We ran r²SCAN+rVV10 on rescaled r²SCAN geometries on N_i in tetragonal ruthenium oxide in No. 136 (N takes a site of O and pushes that atom out, under 1 bar each of NH3 and H2, if no compound forms) (remark: not checked against measurements; run without spin, though r2SCAN would give the crystal moments) and found that its base-10 logarithm of the solid solubility of nitrogen at 100 °C in atoms per matrix atom is -58.8, its base-10 logarithm of the solid solubility of nitrogen at 400 °C in atoms per matrix atom is -31.8 and its base-10 logarithm of the solid solubility of nitrogen at 800 °C in atoms per matrix atom is -19.1.
When interstitial N in WC in P-6m2 (N takes a site of C and pushes that atom out, under 1 bar each of NH3 and H2, if no compound forms) is calculated with PBEsol on rescaled r²SCAN geometries (remark: not checked against measurements), the base-10 logarithm of the solid solubility of nitrogen at 100 °C in atoms per matrix atom is -62.5, the base-10 logarithm of the solid solubility of nitrogen at 400 °C in atoms per matrix atom is -34.3 and the base-10 logarithm of the solid solubility of nitrogen at 800 °C in atoms per matrix atom is -21.1.